| compound | system | method | remark | pKa at 25 °C |
|---|---|---|---|---|
| dissociation of aqueous [Ru(C2H5O7P2)(H2O)4] into H⁺ and [Ru(C2H5O7P2)(OH)(H2O)3]⁻ | ligand, in any protonation state: 1-hydroxyethane-1,1-diphosphonate | PBE0-D3(BJ)/SMD//B3LYP-D4 with no outer waters and a literature proton hydration energy | the same calculation in ωB97M-V/SMD missed its lab check; the method's mean absolute error on like measurements is 4.1 log units | 4.1 |